DFT results

harmonic transition-state theory on optB88-vdW//rev-vdW-DF2 run on step in which adsorbed CH3CH and adsorbed O react to give adsorbed CH3C and adsorbed OH on Rh(100) (remark: the same calculation in rev-vdW-DF2 missed its lab check on barriers) finished: common logarithm of the rate constant of the forward reaction in s⁻¹ per site, at 200 °C and unit coverages = 6.7, common logarithm of the rate constant of the forward reaction in s⁻¹ per site, at 300 °C and unit coverages = 7.7, common logarithm of the rate constant of the forward reaction in s⁻¹ per site, at 400 °C and unit coverages = 8.4, 300 °C reverse rate constant per site at unit coverages, log10(k/s⁻¹) = 0.7
LDA on PBEsol geometries run on cobalt disilicide (Fm-3m), randomly distributed Co_Si substitutional defects, 5.8 per 100 lattice sites, or 9% of the Si sites, begun with parallel moments finished: magnetic moment magnitude averaged over atoms = 0.03 μ_B, largest local magnetic moment magnitude = 0.93 μ_B
r2SCAN run on amorphous In-Ga oxide (In:Ga = 1:5), O atom (bonded to 3 Ga; 2.50 Å from the defect) at an O vacancy with two H 3.9 and 4.1 Å away (charge 0; as two H on metals; the missing O was bonded to 3 Ga; the metals nearest to the vacant site are Ga at 2.1 Å, Ga at 2.1 Å, Ga at 2.8 Å, Ga at 2.9 Å and Ga at 2.9 Å) (remark: such values missed their lab check; a learned potential made the glass; includes a lasting rearrangement of the glass) finished: ¹⁷O QCC (C_Q) = 5.51 MHz, quadrupolar asymmetry = 0.64
RPBE//rev-vdW-DF2 run on the reaction (CH3)3CNH2* → CH3C(CH2)(CH3)NH2* + H* on Ru(0001) precovered with 2.9 CH2CHCH2 per nm², 1.02 nm² cell (remark: any barrier to entering the layer is left out) finished: transition-state level on the energy profile, with the gas-phase reactant as zero = 1.67 eV
r2SCAN run on 2H-aluminum nitride, H_{i}-Be_{Al} associate, net spin 1 μB at charge -1 and 0 μB at charge -2 (remark: one charge is never the lowest (negative U); the pair isn't bound at some charges; such values missed their lab check) finished: FWHM at 0 K of the luminescence from hole capture by a centre of charge -2 = 0.60 eV
HSE06 run on 4H-silicon carbide, Al_{C} defect, on the quasi-cubic site of C, net spin 1 μB at charge +4 and 2 μB at charge +3 (remark: it has rearranged away from the named sites; the spin is unsure; one vibration describes it poorly; such barriers missed their lab check, and real ones can be far lower) finished: Marcus barrier height for electron trapping at the defect with charge +4 = 0.90 eV, Eb,p (classical, CC diagram, q = +3 before capture) = 0.23 eV, Marcus barrier height for hole trapping at the defect with charge +3 = 0.09 eV
HISS run on an O vacancy near the interface of orthorhombic Hf0.5Zr0.5O2(100) on amorphous Al2O3, 0.1 Å into the amorphous Al2O3 from interface 2, at a site bonded to 2 Al + 1 Hf + 1 Zr (remark: one site in one model; a metastable level in HSE06; the same calculation in HSE06 missed its lab check) finished: (+1/0) charge transition level above the VBM of orthorhombic Hf0.5Zr0.5O2 = 4.79 eV
r2SCAN run on amorphous In-Ga-Zn oxide (In:Ga:Zn = 4:1:1), O atom (bonded to 3 In and 1 Zn; 2.88 Å from the defect) at an O vacancy holding one H (charge -1; as H on metal; the missing O was bonded to 3 In; nearest metals In at 2.0 Å, In at 2.1 Å, In at 2.3 Å, In at 3.1 Å and In at 3.3 Å) (remark: such values missed their lab check; a learned potential made the glass; metals trap two of the electrons, and in HSE06 such forms are almost never as stable as charge +1; includes a lasting rearrangement of the glass) finished: ¹⁷O QCC (C_Q) = -2.21 MHz, quadrupolar asymmetry = 0.72
rev-vdW-DF2 run on bare ZnO(10-10) in the wurtzite structure, ordered monolayer of the phosphonic acid C11H25O4P (R-PO(OH)2 → RPO3H* + H*, R = 11-hydroxyundecyl, H* on a surface anion) (remark: this kind of calculation missed its lab check; at one density or more, a proton has passed between the heads, so the equation gives their average form; at one density or more, protons moved, so the layer isn't quite the equation's product) finished: grafting density σ with minimum energy per molecule (σ = 2.39, 2.98 or 3.98) = 2.98 molecules/nm²
DD-PBE0 on HSE06 geometries run on beta-gallium oxide, Mg_{Ga}-Fe_{Ga} associate, charge -1, spin 5/2, on the Ga site with 6 O at a mean 2.00 Å and the Ga site with 6 O at a mean 2.00 Å, about C1 symmetry finished: net spin magnetization summed over all Fe sites = 4.31 electrons, net spin magnetization summed over all Ga sites = 0.04 electrons, net spin magnetization summed over all Mg sites = 0.00 electrons, net spin magnetization summed over all O sites = 0.65 electrons
transition-state theory on rev-vdW-DF2//r²SCAN+rVV10 run on Si0.5Ge0.5(100)(2×1) with one Cl per dimer atom, etch step (*Si)GeCl3 + Cl(g) → *Si• + GeCl4(g) (Cl• breaking the last Ge-Si back bond, from the Ge side; once the site has reacted with 2 Cl2), at a site where one Ge atom starts bonded to Cl at 2.17, Cl at 2.17, Cl at 2.17, Si at 2.52 Å, 1.22 nm² cell (remark: r2SCAN+rVV10 missed its lab check on barriers; includes the strain of a crowded layer; one random arrangement of the alloy; semilocal DFT tends to lower or remove radicals' barriers) finished: log10(k/s⁻¹) from the adsorbed state at 25 °C = 8.7, log10(k/s⁻¹) from the adsorbed state at 250 °C = 10.2, log10(k/s⁻¹) from the adsorbed state at 600 °C = 11.1
r²SCAN ΔSCF on r²SCAN+rVV10 geometries run on hydroxylated m-HfO2(-111) surface with terminal OH, bridging OH and H2O coverages of 2.3, 2.3 and 2.3 nm⁻², Ru atom (bonded to 4 O, and to 2 O of the surface) of intact adsorbed RuO4, coverage 0.76 per nm² (remark: not checked against measurements; a bond of the surface opens; less sure for a transition metal in a compound) finished: Ru 3d5/2 initial-state shift vs. Ru bound to 4 O in RuO4(g) = -0.56 eV
rev-vdW-DF2 run on a-InGaZnO4 terminated by OH at an areal density of 6.9 nm⁻², band of the Zn-O stretch of O bonded to two Ga and two Zn (mixed with the Zn-C stretch of CH2 bonded to C and Zn; one mode per cell) at the reacting site after the step O-H* + ZnEt2 → O-ZnEt* + C2H6, 1.2 nm² cell (remark: such values missed their lab check in r2SCAN+rVV10; one small patch, and a learned potential made the glass; the product may have lower forms) finished: harmonic frequency = 555 cm⁻¹
HSE06 ΔSCF on r²SCAN+rVV10 geometries run on amorphous SiO2 with 4.1 OH per nm², O atom (in C2H5OSb; bonded to C and Sb) of the adsorbed product of the step O-H* + O-Sb(OEt)2* → (O)2Sb(OEt)* + EtOH (earlier: Sb(OEt)3 binds at O-H and loses OEt as EtOH), coverage 0.69 per nm² (remark: its lab check passed, but had no case like this; one small patch, and a learned potential made the glass; the surface is metastable, as it has a lower form; the product may have lower forms; less sure, as electrons probably drifted into a level that the hole pulls down) finished: O 1s core ionization energy (relative to the vacuum level of the surface with no adsorbate, calibrated using one experimental peak) = 537.01 eV, binding energy offset of the oxygen 1s photoemission peak from the substrate's own peak = -1.16 eV
r²SCAN + T-matrix run on periclase (magnesium oxide), Al_{i} defect, charge +1 (remark: not checked against measurements; the defect's scattering is probably a little low; a charged defect's resonance can depend on the cell's size) finished: lowest resonant phonon-scattering frequency, sharp or broad, from the scattering phase shifts = 3.8 THz
r²SCAN+rVV10 run on single silicon atom on a pristine suspended single-layer 1H-WS2 membrane (remark: not checked against measurements) finished: further energy gain over its best ordinary site (at a site where it displaces an atom of the sheet, at coarser settings) = 0.84 eV